Computed values

1. VHfS3Te (space group P3m1, No. 156), +3% biaxial strain in the (0001) plane: r2SCAN+rVV10 lattice parameter along the a axis 3.677 Å, c 12.07 Å, mass density 5.323 g/cm³, mean nearest-neighbor separation 2.532 Å, smallest first-neighbour distance of tellurium 2.809 Å, distance from Te to its farthest first-shell neighbor 2.809 Å
2. TaV2Si6 (tantalum vanadium silicide) (space group C222, No. 21), -1.5% biaxial strain in the (001) plane: r²SCAN lattice parameter along the a axis 4.585 Å, lattice constant b 7.867 Å, c 6.437 Å, mass density 6.456 g/cm³, mean nearest-neighbor separation 2.486 Å, smallest first-neighbour distance of tantalum 2.581 Å
3. Ti3SnC2Se2 (space group P3m1, No. 156), at 6 GPa: r²SCAN lattice parameter along the a axis 3.269 Å, c 12.69 Å, mass density 6.281 g/cm³, mean nearest-neighbor separation 2.295 Å, smallest first-neighbour distance of tin 2.444 Å, distance from Sn to its farthest first-shell neighbor 2.444 Å
4. SnCoFeCuGe (space group Pmma, No. 51), spins parallel: PBEsol lattice parameter along the a axis 5.159 Å, lattice constant b 3.730 Å, c 7.157 Å, mass density 8.915 g/cm³, mean nearest-neighbor separation 2.465 Å
5. Rh-Co-Ru compound Rh3Co4Ru (space group Cm, No. 8): PBEsol lattice parameter along the a axis 16.81 Å, lattice constant b 2.597 Å, c 4.390 Å, mass density 11.21 g/cm³, mean nearest-neighbor separation 2.518 Å, angle β between the conventional lattice vectors a and c 93.51 °
6. ordered Mg0.2Zn0.8Se0.4Te0.6 (space group R3m, No. 160), -1% uniaxial strain along [11-20]: r²SCAN lattice parameter along the a axis 4.237 Å, c 52.39 Å, mass density 5.091 g/cm³, mean nearest-neighbor separation 2.554 Å, smallest first-neighbour distance of selenium 2.452 Å, distance from Se to its farthest first-shell neighbor 2.552 Å
7. TlRbLi2TeSe (space group Pm), +1.5% biaxial strain in the (001) plane: PBEsol lattice parameter along the a axis 7.778 Å, lattice constant b 4.688 Å, c 18.38 Å, mass density 5.057 g/cm³, mean nearest-neighbor separation 2.885 Å, smallest first-neighbour distance of tellurium 2.769 Å
8. HfZr2N (space group Immm), -0.75% biaxial strain in the (001) plane: r²SCAN lattice parameter along the a axis 3.328 Å, lattice constant b 4.337 Å, c 9.923 Å, mass density 8.696 g/cm³, mean nearest-neighbor separation 2.218 Å, smallest first-neighbour distance of zirconium 2.267 Å